First-principles data

crystal  symmetry  functional  calculated band gap [eV]
AgCuCr4Se8  F-43m  DFT-HSE06  0.00
H₁₂Li₄N₆Zn  C222₁  DFT-HSE06  4.39